r²SCAN gives Sc3NiRh2 (space group P4/mmm) a Sc 3d orbital occupancy per atom of 1.8, a centre of gravity of the occupied Sc 3d states with respect to the Fermi energy of -2.55 eV, a Ni 3d orbital occupancy per atom of 8.9, a centre of gravity of the occupied Ni 3d states with respect to the Fermi energy of -2.12 eV, a Rh 4d orbital occupancy per atom of 8.4 and a centre of gravity of the occupied Rh 4d states with respect to the Fermi energy of -2.94 eV.

r²SCAN predicts that MnAg4Au4 (space group I4/mmm) has a volume per atom of 17.2 Å³/atom.

r2SCAN+rVV10 gives Cs2RbBAs2 (space group C2/c) a Vzz(Cs) of 6.52 ×10²¹ V/m², an asymmetry parameter of the electric field gradient at Cs of 0.56, a Cs quadrupolar coupling constant CQ (absolute value) of 0.541 MHz, a highest Cs NQR frequency of 0.112 MHz, a Vzz(Rb) of -2.12 ×10²¹ V/m² and an asymmetry parameter of the electric field gradient at Rb of 0.64.

r2SCAN+U+rVV10 predicts that CsTlMoCl6 (space group P312) has an energy above hull (E_hull) of 115 meV per atom, a calculated density of 3.37 g cm⁻³ and a formation enthalpy with spin-orbit coupling of -1.340 eV atom⁻¹.

r²SCAN predicts that YCoAl11 (space group C2/m) has an elastic stiffness constant C44 of 48.3 GPa, an elastic stiffness constant C55 of 46.5 GPa, an elastic stiffness constant C66 of 44.9 GPa, an elastic stiffness constant C15 of -0.9 GPa, an elastic stiffness constant C25 of -12.3 GPa and an elastic stiffness constant C35 of 5.3 GPa.

r2SCAN+rVV10 predicts that TiTeSe (space group P3m1) has a Ti 3d PDOS at EF (states/eV/Ti atom) of 0.77, a Te 5s PDOS at EF (states/eV/Te atom) of 0.005, a Te 5p PDOS at EF (states/eV/Te atom) of 0.082 and a Se 4p PDOS at EF (states/eV/Se atom) of 0.11.

r²SCAN gives CaNi4In (space group F-43m) (remark: metallic, and in good metals electrons carry most of the heat) a Pugh ratio (K/G) of 2.25, a longitudinal sound velocity of 5.14 km s⁻¹, a vt of 2.72 km s⁻¹, an average speed of sound of 3.04 km s⁻¹, a ΘD of 374 K and a glass limit of κ_lat of 1.0 W/(m·K).

r²SCAN gives DyNi4Si (space group Cmmm) an imaginary part of the interband dielectric function at 0.5 eV of 96, an imaginary part of the interband dielectric function at 0.75 eV of 64, an imaginary part of the interband dielectric function at 1 eV of 42, an imaginary part of the interband dielectric function at 1.25 eV of 34, an imaginary part of the interband dielectric function at 1.5 eV of 25 and an imaginary part of the interband dielectric function at 2 eV of 17.

r²SCAN gives Ba3Tc2O7 (space group I4/mmm) an n-type DOS effective mass of 1.6 m_e, a Nc at 300 K of 5.1e+19 per cm³, an energy of the next same-spin conduction band above the lowest conduction band of 0.00 eV, a hole mass of 2.6 m_e, a hole DOS effective mass of 6.8 m_e and an effective DOS Nv (T = 300 K) of 4.4e+20 per cm³.

r²SCAN gives Tb3Co2Ge4 (space group C2/m) a product of resistivity and electron mean free path along the least favourable axis of 48.3 ×10⁻¹⁶ Ω m².

r2SCAN+U predicts that HgV2(P2O7)2 (space group P-1) has a shear modulus μ of 38.6 GPa, a Young modulus of 97.6 GPa, a Poisson ratio of 0.26, a calculated density of 4.14 g cm⁻³, an incompressibility K of 53.6 GPa and a universal anisotropy of 3.4.

r2SCAN+rVV10 gives Sr8Ag2N (space group C2/m) (remark: metallic, and in good metals electrons carry most of the heat) a Pugh ratio (K/G) of 2.19, a longitudinal sound velocity of 2.92 km s⁻¹, a vt of 1.55 km s⁻¹, an average speed of sound of 1.74 km s⁻¹, a ΘD of 151 K and a glass limit of κ_lat of 0.29 W/(m·K).